{"compound": "TaMoSe3Te", "space_group": "P3m1, no. 156", "system": "neutral Mo-on-Se antisite defect (site 2 of 3), supercell size: 24 atoms", "method": "DFT (r2SCAN)", "density of states within about 0.4 eV of the Fermi level [states/eV per atom]": 0.266}
{"compound": "SnGeSeTe", "space_group": "R3m", "system": "(11-20) surface, 4.2 Å film", "method": "rev-vdW-DF2", "surface energy [J/m²]": 0.34}
{"compound": "SiGeCOS", "space_group": "Cc", "method": "MACE-MPA-0 (machine-learned potential)", "transverse speed of sound in a polycrystal [km/s]": 3.206, "elastic Debye temperature [K]": 409.4}
{"compound": "ScV2N2Br", "space_group": "P-6m2, no. 187", "method": "DFT (PBE)", "lowest optical phonon at the zone centre (negative if imaginary) [cm⁻¹]": 59.88}
{"compound": "MnB2", "space_group": "P6/mmm, no. 191", "system": "neutral missing Mn atom, supercell size: 24 atoms", "method": "DFT (PBE)", "remark": "not the ground state", "density of states within about 0.4 eV of the Fermi level [states/eV per atom]": 0.346, "spin polarisation near the Fermi level [%]": 2.61, "net spin moment of the cell [μB]": 11.91, "largest spin moment on one atom [μB]": 2.114}
{"compound": "ordered Ge0.25Si0.75O2", "space_group": "Cmmm, no. 65", "system": "neutral missing Si atom (site 2 of 2), 24-atom supercell, referenced to the pure elements", "method": "rSCAN", "remark": "doubtful: it includes the strain energy of another functional's geometry", "formation energy [eV]": 14.99}
{"compound": "PdNiGeSi(001) surface", "space_group": "P21, no. 4", "system": "16.7 Å slab", "method": "DFT (r2SCAN)", "density of states within about 0.2 eV of the Fermi level [states/eV per atom]": 0.385}
{"compound": "Ti3Nb3Al2C4", "space_group": "P3m1, no. 156", "system": "N-on-C substitution (site 2 of 4), 25% N-doped", "method": "DFT (LDA)", "density of states within about 0.4 eV of the Fermi level [states/eV per atom]": 0.305}
{"compound": "ordered ZrSe1.5S0.5", "space_group": "Cm, no. 8", "method": "hybrid DFT (HSE06)", "remark": "doubtful: the step to a band edge, which was taken from another method's bands, may not hold here", "calculated smallest direct gap [eV]": 0.847}
{"compound": "ordered W0.5Mo0.5S2", "system": "2D sheet", "method": "optB88-vdW", "electron affinity [eV]": 5.94}
{"compound": "rhombohedral LaGaO3", "method": "DFT (PBEsol)", "remark": "doubtful: it includes the strain energy of another functional's geometry", "formation energy [eV per atom]": -2.84}
{"compound": "Hf5CP3N", "space_group": "Cm, no. 8", "method": "PET-OMat-S (machine-learned potential)", "highest zone-centre vibration of the computed cell [cm⁻¹]": 557.4, "energy of mixing from Hf5CN4 and Hf5CP4 in the I4/m structure [meV/atom]": 117.9}